Computed values

pristine Pt(111), reaction Ru(tmm)(CO)3 → Ru(tmm)(CO)2* + CO* (Ru(tmm)(CO)3 = tricarbonyl(trimethylenemethane)ruthenium), 1.07 nm² cell, gas at 10 Pa | transition-state theory on rev-vdW-DF2//r2SCAN+rVV10 (remark: this method missed its lab check on sticking probabilities; its electronic state is in doubt; the adsorbed molecule has a nearly broken bond; the product can fall back, so it assumes a further step that takes 1 s) | log10 of the net turnover frequency in s⁻¹ at 150 °C, neglecting competing reactions 0.1 | log10 of the net turnover frequency in s⁻¹ at 250 °C, neglecting competing reactions 0.4 | log10 of the net turnover frequency in s⁻¹ at 350 °C, neglecting competing reactions 0.7 | log10 of the net turnover frequency in s⁻¹ at 450 °C, neglecting competing reactions 0.8
reaction cyclo[CH(SiCl3)CHCHCHCH]* → cyclo[CH(SiCl2)CHCHCHCH]* + Cl* on Si-terminated CoSi2(111) | optB88-vdW//rev-vdW-DF2 (remark: the same calculation in rev-vdW-DF2 missed its lab check) | forward activation barrier from the adsorbed reactant 1.25 eV | transition-state level on the energy profile, with the gas-phase reactant as zero 0.39 eV
amorphous indium-zinc oxide (1:3 In:Zn), Zn atom (neighbours O at 2.00, 2.05, 2.05 and 2.06 Å; nearest metal Zn at 2.59 Å; 2.32 Å from the defect) at an O vacancy (charge +1; the missing O was bonded to 2 In and 2 Zn; nearest metals Zn at 1.8 Å, Zn at 2.3 Å, In at 2.4 Å, In at 2.6 Å and Zn at 2.8 Å) | LAK on r2SCAN geometries (remark: not checked against measurements; a learned potential made the glass; it may ionize in a larger cell; the isotropic part lacks core polarization; this form is never the stable one in HSE06) | isotropic ⁶⁷Zn hyperfine coupling constant 87.0 MHz | principal value of A(⁶⁷Zn) with the smallest magnitude 80.0 MHz | principal ⁶⁷Zn HFCC (middle in magnitude) 84.0 MHz | zinc-67 principal hyperfine parameter A of largest magnitude 99.0 MHz
dissociation of adsorbed N₂H₄ into 2 adsorbed NH₂ on Mo(110) at a F precoverage of 10.7 nm⁻², 1.12 nm² cell | harmonic transition-state theory on rev-vdW-DF2 (remark: this method missed its lab check on clean surfaces' barriers; the layer has a lower arrangement that the search missed) | log10 k_fwd (s⁻¹) at 200 °C 7.1 | log10 k_fwd (s⁻¹) at 300 °C 8.2 | log10 k_fwd (s⁻¹) at 400 °C 9.0 | log10 of the reverse reaction rate per site in s⁻¹ at unit coverages and 300 °C -10.7
gaseous SiI(NMe2)⁻, doublet, anion of: (dimethylamido)iodosilicon | ωB97X-D3(BJ) | Hirshfeld charge of the silicon atom -0.20 e | Hirshfeld charge of the iodine atom -0.46 e | Hirshfeld partial charge of the N(CH3)2 ligand -0.35 e | Hirshfeld N_α − N_β for the Si atom 0.79 | Hirshfeld N_α − N_β for the I atom 0.07 | Hirshfeld spin population on the dimethylamido ligand 0.14
Ti substituting for Ni at the Σ3 (111)[1-10] symmetric tilt grain boundary in NiAl with the CsCl structure, most stable site, one solute atom per 0.57 nm² | r2SCAN | nearest Al neighbour distance from the Ti solute 2.60 Å | nearest Ni neighbour distance from the Ti solute 2.64 Å | Bader partial charge of the Ti impurity atom 1.09 e | μ_Hirshfeld(Ti solute) 0.00 μ_B | Voronoi volume of the Ti solute 12.9 Å^3
dissociation of adsorbed CH2OH into adsorbed HCHO and H on Rh(211) | r2SCAN+rVV10//rev-vdW-DF2 (remark: not checked against measurements; the slab's lower magnetic state isn't used) | reaction energy for separately adsorbed reactants and products -0.26 eV
SiICH3(ads) → SiCH3(ads) + I(ads) on Si-terminated NbSi2(10-12) | optB88-vdW//rev-vdW-DF2 (remark: the same calculation in rev-vdW-DF2 missed its lab check) | forward activation barrier from the adsorbed reactant 0.01 eV
anatase-phase TiO2 in which 1 Pb and 2 Ta replace Ti atoms in a cell of 8 formula units, lowest arrangement found, stress-free | HSE06 on r2SCAN+rVV10 geometries (remark: the same calculation in r2SCAN+rVV10 missed its lab check; these methods wrongly put other TiO2 phases below rutile) | total energy referenced to the rutile polymorph -170.3 meV per formula unit
post-reaction complex in the gas-phase reaction of MoO2Br2 with Si(OSiH3)3 to give MoO2Br and SiBr(OSiH3)3, doublet; second reactant: a molecular model of an E′ centre, which is a threefold Si with an unpaired electron; surface modeled: silica | r2SCAN-D4//ωB97X-D3(BJ) (remark: not checked against measurements) | enthalpy change from the free reactants at 298 K -140.6 kJ mol⁻¹
LaPd2In [P63/mmc], r2SCAN structure | LAK + Boltzmann transport with a constant mean free path (remark: the same calculation in r2SCAN missed its lab check) | weak-field ordinary Hall coefficient at 295 K with the magnetic field along the a axis -2.98 ×10⁻¹⁰ m³/C | normal Hall coefficient at 295 K in a weak magnetic field parallel to c (negative for n-type conduction) -2.13 ×10⁻¹⁰ m³/C | orientationally averaged weak-field ordinary Hall coefficient at 295 K -2.69 ×10⁻¹⁰ m³/C
anion dissociation (BBr2⁻ → BBr⁻ + Br, gas phase) | ωB97M-V//ωB97X-D3(BJ) (remark: not checked against measurements) | energy change on dissociation at 0 K 4.18 eV